DFT results

full-Heusler MnPd$_{2}$Ge; WC; DOS within ~0.2 eV of E$_{F}$ 0.503 states/eV per atom; average Fermi velocity 5.568 10⁵ m/s; DOS spin polarization near E$_{F}$ -10.40 %; maximum local spin moment 3.785 μ_B
fcc Pd, ε$_{biax}$ = -3% in the (110) plane, all other strains zero; r²SCAN; DOS within ~0.2 eV of E$_{F}$ 1.903 states/eV per atom; average Fermi velocity 3.160 10⁵ m/s; elastic strain energy 37.52 meV per atom; mean in-plane normal stress in the tension-positive convention -14.61 GPa
tungsten molybdenum tantalum nitride W$_{2}$MoTaN$_{4}$ (P3m1); PBEsol; DOS within ~0.2 eV of E$_{F}$ 0.324 states/eV per atom
WSiC$_{2}$ (R3m); PBE+SOC; DOS within ~0.2 eV of E$_{F}$ 0.372 states/eV per atom; average Fermi velocity 3.371 10⁵ m/s